Computed values

We ran r2SCAN+rVV10 on 3R-TaSe$_{2}$ in R3m, No. 160 and found that its electron density of states mass is 4.7 m_e, its effective density of conduction states at 300 K is 2.6e+20 per cm³, its distance to the next conduction band of its spin is 0.18 eV, its hole mass is 1.3 m_e, its hole density of states mass is 4.4 m_e and its effective density of valence states at 300 K is 2.3e+20 per cm³. When monoclinic barium lanthanum iron oxide Ba$_{6}$La$_{2}$Fe$_{4}$O$_{15}$ in Cc, No. 9 is calculated with r2SCAN+U, the electron density of states mass is 5.3 m_e, the effective density of conduction states at 300 K is 3.1e+20 per cm³, the distance to the next conduction band of its spin is 0.00 eV, the distance to the conduction bottom of the other spin is 0.09 eV, the hole mass is 14 m_e and the hole density of states mass is 5.4 m_e. When orthorhombic K$_{3}$B$_{5}$O$_{8}$(OH)$_{2}$ in Fdd2, No. 43 is calculated with r²SCAN, the electron density of states mass is 0.59 m_e, the effective density of conduction states at 300 K is 1.1e+19 per cm³, the distance to the next conduction band is 0.98 eV, the hole mass is 11 m_e, the hole density of states mass is 22 m_e and the effective density of valence states at 300 K is 2.6e+21 per cm³. When KYGeS3 in P21/m is calculated with r2SCAN+rVV10, the electron density of states mass is 1.6 m_e, the effective density of conduction states at 300 K is 5.2e+19 per cm³, the distance to the next conduction band is 0.70 eV, the hole mass is 0.98 m_e, the hole density of states mass is 3.5 m_e and the effective density of valence states at 300 K is 1.6e+20 per cm³. We ran r2SCAN+rVV10 on Rb2RuBrCl5 in I4mm and found that its electron density of states mass is 8.8 m_e, its effective density of conduction states at 300 K is 6.6e+20 per cm³, its distance to the next conduction band of its spin is 0.01 eV, its hole mass is 4.6 m_e, its hole density of states mass is 3.8 m_e and its effective density of valence states at 300 K is 1.8e+20 per cm³. When BaLa2MnSe5 in I4/mcm is calculated with r2SCAN+rVV10, the electron density of states mass is 0.56 m_e, the effective density of conduction states at 300 K is 1e+19 per cm³, the distance to the next conduction band of its spin is 0.40 eV, the hole mass is 1.6 m_e, the hole density of states mass is 3.5 m_e and the effective density of valence states at 300 K is 1.7e+20 per cm³. We ran r2SCAN+rVV10 on triclinic C$_{26}$H$_{34}$N$_{8}$NiO$_{6}$S$_{2}$ in P$\bar{1}$, No. 2 and found that its electron density of states mass is 12 m_e, its effective density of conduction states at 300 K is 1.1e+21 per cm³, its distance to the next conduction band of its spin is 0.03 eV, its distance to the conduction bottom of the other spin is 0.01 eV, its hole density of states mass is 8.8 m_e and its effective density of valence states at 300 K is 6.5e+20 per cm³. We ran r2SCAN+U on triclinic MnNb$_{3}$(PO$_{4}$)$_{6}$ in P1, No. 1 and found that its electron density of states mass is 3.9 m_e, its effective density of conduction states at 300 K is 1.9e+20 per cm³, its distance to the next conduction band of its spin is 0.92 eV, its distance to the conduction bottom of the other spin is 1.01 eV, its hole mass is 6.9 m_e and its hole density of states mass is 6.7 m_e. When FrV(SO4)2 in P-3 is calculated with r2SCAN+U, the electron density of states mass is 3.8 m_e, the effective density of conduction states at 300 K is 1.9e+20 per cm³, the distance to the next conduction band of its spin is 2.04 eV, the distance to the conduction bottom of the other spin is 1.29 eV, the hole mass is 5.6 m_e and the hole density of states mass is 8.0 m_e. We ran r2SCAN+rVV10 on P4O7 in P21/c and found that its electron density of states mass is 2.5 m_e, its effective density of conduction states at 300 K is 9.7e+19 per cm³, its distance to the next conduction band is 0.02 eV, its hole mass is 2.6 m_e, its hole density of states mass is 3.2 m_e and its effective density of valence states at 300 K is 1.5e+20 per cm³. When TbCu3Fe4O12 in Im-3 is calculated with r2SCAN+U, the electron density of states mass is 28 m_e, the effective density of conduction states at 300 K is 3.7e+21 per cm³, the distance to the next conduction band of its spin is 0.00 eV, the hole mass is 2.3 m_e, the hole density of states mass is 4.7 m_e and the effective density of valence states at 300 K is 2.6e+20 per cm³. We ran r2SCAN+rVV10 on monoclinic C$_{5}$H$_{8}$O$_{3}$S$_{2}$ in P2$_{1}$/c, No. 14 and found that its electron density of states mass is 3.3 m_e, its effective density of conduction states at 300 K is 1.5e+20 per cm³, its distance to the next conduction band is 0.00 eV, its hole mass is 4.0 m_e, its hole density of states mass is 10 m_e and its effective density of valence states at 300 K is 8.5e+20 per cm³.